Computed values

[r2SCAN] K4Na2(O2)3 (Pbca): hole self-trapping energy = 1.28 eV, depth of the self-trapped hole's level = 2.51 eV
[r2SCAN] RbTlF4 (Pbcm): hole self-trapping energy = 1.46 eV, depth of the self-trapped hole's level = 4.28 eV
[r2SCAN] NaSrTaSiO6 (F-43m): hole self-trapping energy = 0.32 eV, depth of the self-trapped hole's level = 1.16 eV
[r2SCAN] Ba3Ta6Si4O26 (P-62m): hole self-trapping energy = 1.02 eV, depth of the self-trapped hole's level = 2.48 eV
[r2SCAN] Tl2WO4 (C2): hole self-trapping energy = 0.76 eV, depth of the self-trapped hole's level = 2.17 eV
[r2SCAN] K3VO4 (Pnma): hole self-trapping energy = 0.66 eV, depth of the self-trapped hole's level = 1.56 eV
[r2SCAN] Li2O (Fm-3m): hole self-trapping energy = 0.48 eV, depth of the self-trapped hole's level = 1.34 eV
[r2SCAN] Ca4Ga4Al2O12(O2) (Cm): hole self-trapping energy = 1.56 eV, depth of the self-trapped hole's level = 3.11 eV